According to PBE, Ga5AlPN5 [Cm, monoclinic] has a formation energy referenced to the Cm phases of Ga5AlN6 and Ga5AlP6 of 135.9 meV per atom.